Simulation summary

We ran LAK on r2SCAN geometries on an O atom (bonded to 3 Ga at 1.85 to 1.96 Å) in amorphous gallium-zinc oxide (2:1 Ga:Zn) (pristine structure from quench run 2) (remark: such values missed their lab check; a learned potential made the glass) and found that its C_Q(¹⁷O) is 4.50 MHz.
We ran DFT-HSE06 on a Na interstitial defect (Naᵢ) in wurtzite AlN (q = +1) and found that its minimum principal value of the onsite force-constant tensor Φ_ii of the sodium atom is 14.3 eV/Å², its Na self-force constant in the principal direction of intermediate stiffness is 20.0 eV/Å² and its largest eigenvalue of the on-site force-constant matrix of Na is 20.0 eV/Å².
We ran ωB97M-V//ωB97X-D3(BJ) on the gas-phase reaction H2O + SiCl(OSiH3)3 → HCl + Si(OH)(OSiH3)3 (second reactant: a molecular model of a chloride; surface modeled: silica) (remark: not checked against measurements) and found that its enthalpy barrier at 298 K with respect to the free reactants on the singlet potential energy surface is 63.4 kJ mol⁻¹.
When the decomposition of SiCl₂OH* to SiCl₂* + OH* on the Si-terminated (10-11) facet of hexagonal-phase MoSi₂ is calculated with harmonic transition-state theory on optB88-vdW//rev-vdW-DF2 (remark: the same calculation in rev-vdW-DF2 missed its lab check on barriers), the log10 k_f(200 °C) in s⁻¹ is 11.5, the log10 k_f(300 °C) in s⁻¹ is 11.8, the log10 k_f(400 °C) in s⁻¹ is 12.0 and the log10(k_rev/s⁻¹) at 300 °C, per site at unit coverages is 10.0.
We ran HISS on a S–vacancy defect pair (S(Si)–V(Si)) in c-Si (M_tot = 0 μ_B at q = 0, M_tot = 1 μ_B at q = -1) (remark: the spin is unsure) and found that its mass-weighted atomic displacement between the relaxed 0 and -1 charge states is 3.70 amu^½ Å and its max. atomic displacement, 0/-1 is 0.39 Å.
When Mg-site Tc (Tc(Mg)) in rock-salt MgO (most stable geometry for each charge state) is calculated with DFT-HSE06 (remark: the supercell may bias an open shell's anisotropy; not checked against measurements), the variation in defect formation energy with Fermi level at the top of the valence band, charge state +2, isotropic volume change of -1.5% is 82 meV, the variation in defect formation energy with Fermi level at the top of the valence band, charge state +2, isotropic volume change of +1.5% is -78 meV, the change in defect formation energy at -2% biaxial strain in the (001) plane, most favorable orientation, charge state +2, Fermi level at the VBM is 254 meV, the change in defect formation energy at +2% biaxial strain in the (001) plane, most favorable orientation, charge state +2, Fermi level at the VBM is -88 meV, the formation energy at -1% strain under [110] uniaxial stress relative to the unstrained crystal, charge state +2, energetically most favourable orientation, Fermi level at the valence band maximum is 100 meV and the formation energy at +1% strain under [110] uniaxial stress relative to the unstrained crystal, charge state +2, energetically most favourable orientation, Fermi level at the valence band maximum is 56 meV.
We ran scalar-relativistic r2SCAN on a single gas-phase pair of neutral N and Zr atoms (lowest state identified, atoms colliding head-on, vs. initial relative kinetic energy) (remark: not checked against measurements; r2SCAN's free Zr atom has a configuration that isn't the lowest in CCSD(T)) and found that its minimum internuclear distance at a collision energy of 1 eV is 1.298 Å, its minimum internuclear distance at a collision energy of 3 eV is 1.260 Å, its minimum internuclear distance at a collision energy of 10 eV is 1.166 Å, its minimum internuclear distance at a collision energy of 30 eV is 1.024 Å and its minimum internuclear distance at a collision energy of 100 eV is 0.825 Å.
When a Ga monovacancy (V(Ga)) in β-Ga₂O₃ (C2/m, no. 12) (charge -1, spin 1, on the Ga site with 4 O at a mean 1.84 Å, about C2h symmetry, nucleus: Ga with 4 O at 1.82 to 1.88 Å, 3.24 Å from the atom with the most spin, mean of 4 alike) is calculated with PBEsol on HSE06 geometries, the ⁶⁹Ga quadrupolar coupling constant C_Q is 15.2 MHz and the net spin within the atom's Voronoi cell is -0.001 electrons.
We ran r2SCAN+rVV10 on one Re atom on suspended graphene with a tetravacancy of one C and its three nearest neighbours, mono-H-terminated at all 6 rim atoms (remark: this method missed its lab check; a lower state that displaces an atom of the sheet isn't counted) and found that its energy at the most stable site relative to bulk Re is 6.07 eV and its energy at the most stable site relative to an adatom on the pristine sheet is -1.72 eV.
We ran r2SCAN + spin-orbit coupling on LaNi5P3 (Cmcm) (r2SCAN structure, axes a < c < b) and found that its ⟨v_F⟩ is 2.45 ×10⁵ m/s.
When C on Zn's site in ZnTe (F-43m) (in the growth that favours it most, with chemical potentials relative to the elements of 0 eV for C and -1.07 eV for Zn) is calculated with r2SCAN+rVV10 with HSE06 band edges (remark: an unsure finite-size correction; not checked against measurements), the defect formation energy of the -3 charge state for E_F at the valence band edge is 9.80 eV and the defect formation energy of the -4 charge state for E_F at the valence band edge is 13.03 eV.
We ran r2SCAN+rVV10 on a C atom (bonded to 2 H, C and Ga, and to Ru of the surface; one of 3 alike) of intact adsorbed GaEt3 on adsorbate-free Ru(0001) (surface coverage 0.99 nm⁻²) (remark: at best metastable, as a reacted form is lower) and found that its minimum C–H bond length is 1.09 Å, its maximum bond distance r_max(C–H) is 1.13 Å, its d(C–C) is 1.53 Å, its carbon–gallium bond length is 2.03 Å, its distance from adsorbate C to the bonded surface Ru atom is 2.56 Å and its vertical position with respect to the top non-H surface atom prior to adsorption is 2.6 Å.